Crystal  Space group  Case  Method  Remark  E_seg per Ti atom (bulk → relaxed cleavage surface, negative values weaken cohesion) [eV]  Relative change in relaxed cleavage energy compared with the pristine crystal [%]
Cu  Fm-3m  decohesion at a (100) layer of titanium atoms substituting for copper, Ti areal density 3.92 nm⁻², i.e. 1 per 4 in-plane primitive cells, uncharged cell, interlayer spacing 1.79 Å at the cut  RPBE on rescaled r²SCAN geometries  the same calculation in r2SCAN missed its lab check  0.37  8.7